{"compound": "polar orthorhombic (Pca21) ZrO2 with Ce on 12.5% of the cation sites", "system": "Zr28Ce4O64 SQS supercell, one configuration, matched to the polar phase's (001) plane at +2% biaxial strain, own lowest-energy orientation", "method": "r²SCAN+rVV10", "mean atomic charge of Ce from Bader analysis [e]": 2.42, "mean atomic charge of Zr from Bader analysis [e]": 2.69, "mean atomic charge of O from Bader analysis [e]": -1.33}
{"compound": "initially bare Au(111), after adsorbing 4.6 Cl per nm²", "system": "reaction HCl(g) → Cl(surface) + 1/2 H2(g), 0.87 nm² cell", "method": "r²SCAN+rVV10", "remark": "this method missed its lab check", "average reaction energy from zero to this coverage [eV]": -0.33}
{"compound": "near-interface oxygen vacancy in a-La2O3/a-HfO2", "system": "3-coordinated site (all Hf) in amorphous HfO2, 5.2 Å away from interface 2", "method": "HSE06 hybrid DFT", "remark": "one site in one model; the glass itself may hold the carrier; not converged with the cell's size; this method missed its lab check", "0/-1 CTL referenced to the VBM of amorphous La2O3 [eV]": 4.08, "thermodynamic transition level (0/-1), energy below the conduction band minimum of amorphous La2O3 [eV]": 0.64, "0/-1 CTL referenced to the VBM of amorphous HfO2 [eV]": 4.83, "thermodynamic transition level (0/-1), energy below the conduction band minimum of amorphous HfO2 [eV]": 0.73}
{"compound": "polar orthorhombic hafnium oxide", "space_group": "Pca2_1", "system": "N_O-N_O associate, charge -1, spin 1/2, on the O site with 3 Hf at a mean 2.10 Å and the O site with 4 Hf at a mean 2.18 Å, about C1 symmetry, nucleus: Hf with 6 O at 2.04 to 2.27 Å and 1 N at 2.17 Å, 2.17 Å from the atom with the most spin", "method": "DD-PBE0 on HSE06 geometries", "remark": "this charge is never the stable one; the electron may be partly the host's own", "local spin population from Voronoi analysis [electrons]": -0.005}
{"compound": "In-Ga-Zn oxide (amorphous, 2:1:2 metal atomic ratio)", "system": "O atom (bonded to 3 In and 1 Ga at 2.04 to 2.29 Å), quenched structure 7, no defects", "method": "HSE06 on r²SCAN geometries", "remark": "such values missed their lab check; a learned potential made the glass", "NQCC C_Q for ¹⁷O [MHz]": -2.99}
{"compound": "CH3CHOH adsorbed on Ir(111) with a precoverage of 7.8 CO nm⁻²", "system": "supercell area of 1.03 nm²", "method": "optB88-vdW//rev-vdW-DF2", "remark": "the same calculation in rev-vdW-DF2 missed its lab check on clean surfaces; the layer rearranges into a higher form than its reference, and a lower one may exist", "energy of formation from CH4(g), H2O(g) and H2(g) [eV]": 1.62, "change in adsorption energy relative to the clean surface (positive = weaker binding) [eV]": 0.50}
{"compound": "amorphous In-Ga-Zn oxide (In:Ga:Zn = 1:1:2)", "system": "Zn atom (bonded to 4 O at 1.87 to 2.07 Å), defect-free, quenched sample 8", "method": "HSE06 on r²SCAN geometries", "remark": "such values missed their lab check; a learned potential made the glass", "C_Q (e²qQ/h) of ⁶⁷Zn [MHz]": -26.0}
{"compound": "a-GeS2", "system": "reaction Ge-S + NH3 → Ge-NH2 + H-S of one molecule with one Ge-S bond, average of 3 typical bonds", "method": "PBE0-D3(BJ) on r²SCAN+rVV10 geometries", "remark": "barely checked against measurements; a learned potential made the glass; probably about 0.2 eV too low, to judge by coupled cluster on molecules; at some sites a higher saddle may lie on the way; at some sites it includes the molecule's move from another atom, where it may react more easily", "barrier to reaction from the molecule's energetically most favourable state beside the bond [eV]": 1.29}
{"compound": "interstitial H atom in the vicinity of the a-Al2O3/a-Si3N4 interface", "system": "1.1 Å inside a-Si3N4 from interface 2, coordinated by 1 O (q = +1) or by 1 Al and 1 Si (q = -1)", "method": "HISS", "remark": "one site in one model; a metastable level in HSE06; its depth differs with its charge; the same calculation in HSE06 missed its lab check", "+1/0 CTL referenced to the VBM of amorphous Si3N4 [eV]": 3.09}
{"compound": "amorphous indium-zinc oxide (1:3 In:Zn)", "system": "Zn atom (neighbours O at 1.97, 1.98 and 2.00 Å; H at 1.61 Å; nearest metal Zn at 2.82 Å; 1.61 Å from the defect) at an O vacancy holding one H (charge +1; as H on metal; the missing O was bonded to 1 In and 3 Zn; nearest metals Zn at 1.7 Å, Zn at 2.2 Å, In at 2.2 Å, Zn at 2.5 Å and Zn at 3.2 Å)", "method": "LAK ΔSCF on r²SCAN geometries", "remark": "not checked against measurements; a learned potential made the glass; without the cell's charged background, about 0.2 eV higher per unit of positive charge", "Zn 2p core-level shift (CLS) from the mean Zn binding energy in the pristine film [eV]": 0.59}
{"compound": "reconstructed clean β-Ga2O3(010)", "system": "recoil ejection of Ga from the surface, Ga atom 0.29 Å below the topmost atom, with 4 Ga-O bonds to the surface, 14.6 eV recoil along the outward surface normal, 1.37 nm² cell, 0 K, single trajectory", "method": "r²SCAN molecular dynamics", "Ga restoring force (t = 8.51 fs) [eV/Å]": 5.06, "Ga restoring force (t = 18 fs) [eV/Å]": 5.81, "Ga restoring force (t = 26.99 fs) [eV/Å]": 3.16, "Ga restoring force (t = 38.98 fs) [eV/Å]": 1.05, "Ga restoring force (t = 51.81 fs) [eV/Å]": 1.80, "Ga restoring force (t = 63.22 fs) [eV/Å]": 1.88}
{"compound": "rock-salt magnesium oxide", "system": "Ti_Mg-N_O associate, charge -1, spin 1, about C2 symmetry, nucleus: O with 6 Mg at 2.09 to 2.12 Å, 4.71 Å from the atom with the most spin, mean of 4 alike", "method": "HSE06 hybrid DFT", "isotropic part of the ¹⁷O hyperfine tensor [MHz]": -0.40, "anisotropic ¹⁷O hyperfine coupling constant b (A∥ = a + 2b) [MHz]": -0.12, "¹⁷O quadrupole coupling constant [MHz]": 0.12, "local spin population from Voronoi analysis [electrons]": 0.001}